DFT results

PBEsol+DMFT gives FeNi₂V (P4/mmm, tetragonal) (+1% biaxial strain in the (001) plane) a largest lasting moment of a d shell in the paramagnet of 0.717 μB, a largest instantaneous moment of a d shell of 1.921 μB and a mass enhancement of the quasiparticles of 1.746. PBEsol+DMFT gives Co₄RuW (F4̄3m, cubic) a largest lasting moment of a d shell in the paramagnet of 0.443 μB, a largest instantaneous moment of a d shell of 1.548 μB and a mass enhancement of the quasiparticles of 1.596. PBEsol+DMFT predicts that CrAuPd6 (P4/mmm) (remark: not the ground state) has a largest lasting moment of a d shell in the paramagnet of 4.208 μB and a largest instantaneous moment of a d shell of 4.314 μB. PBEsol+DMFT gives Co₄MoPt (F4̄3m, cubic) (+2% biaxial strain in the (001) plane) a largest lasting moment of a d shell in the paramagnet of 0.518 μB, a largest instantaneous moment of a d shell of 1.805 μB and a mass enhancement of the quasiparticles of 1.726. PBEsol+DMFT gives GaNiPtRh (F4̄3m, cubic) (+2.25% biaxial strain in the (110) plane) a largest lasting moment of a d shell in the paramagnet of 0.669 μB, a largest instantaneous moment of a d shell of 1.182 μB and a mass enhancement of the quasiparticles of 2.257. PBEsol+DMFT predicts that CoMo₆ (R3̄m, rhombohedral) (at 1.5 GPa) has a largest lasting moment of a d shell in the paramagnet of 0.988 μB, a largest instantaneous moment of a d shell of 1.760 μB and a mass enhancement of the quasiparticles of 1.980. PBEsol+DMFT predicts that C₂Nb₃P₂Sc (P3m1, trigonal) (+1% uniaxial strain along [1-100], other dimensions held) has a largest lasting moment of a d shell in the paramagnet of 0.031 μB, a largest instantaneous moment of a d shell of 1.685 μB and a mass enhancement of the quasiparticles of 1.065. PBEsol+DMFT predicts that AgCo₂In₄Ti₄ (P2/m, monoclinic) has a largest lasting moment of a d shell in the paramagnet of 0.199 μB, a largest instantaneous moment of a d shell of 1.655 μB and a mass enhancement of the quasiparticles of 1.233. PBEsol+DMFT gives NV₄ (Pm3̄m, cubic) (-1% biaxial strain in the (110) plane) a largest lasting moment of a d shell in the paramagnet of 0.423 μB, a largest instantaneous moment of a d shell of 2.018 μB and a mass enhancement of the quasiparticles of 1.407. PBEsol+DMFT predicts that Co₂MnTl₃ (P4/mmm, tetragonal) has a largest lasting moment of a d shell in the paramagnet of 3.760 μB and a largest instantaneous moment of a d shell of 3.850 μB. PBEsol+DMFT predicts that IrNiSnZr (R3m, rhombohedral) (-2.4% uniaxial strain along [11-20]) has a largest lasting moment of a d shell in the paramagnet of 0.154 μB, a largest instantaneous moment of a d shell of 0.971 μB and a mass enhancement of the quasiparticles of 1.276. PBEsol+DMFT gives CuHf₄Mn (P4/mmm, tetragonal) (-1% uniaxial strain along [100]) a largest lasting moment of a d shell in the paramagnet of 0.812 μB, a largest instantaneous moment of a d shell of 1.961 μB and a mass enhancement of the quasiparticles of 1.372.